{"compound": "rock-salt RbH", "space_group": "Fm-3m", "method": "r²SCAN+rVV10 and r²SCAN", "effective LO phonon energy ħω_LO [meV]": 95}